TiO$_{2}$ (titanium(IV) oxide) in No. 137 by PBE0 -> calculated energy gap 4.81 eV [measured: TiO2 (TiO2(B)): band gap 3.0 eV (n-type)]
CoNi in Pm-3m by PET-OMat-S (machine-learned potential) -> energy per atom referenced to the P4/nmm structure 150.4 meV atom⁻¹
Li$_{6}$CaCl$_{8}$ in No. 225 by PBE (remark: doubtful: it includes the strain energy of another functional's geometry) -> ΔE$_{f}$ -1.91 eV atom⁻¹
CoNiSnSi in P4mm, -0.5% biaxial strain in the (001) plane by PBEsol+SOC -> average v$_{F}$ 3.498 10⁵ m/s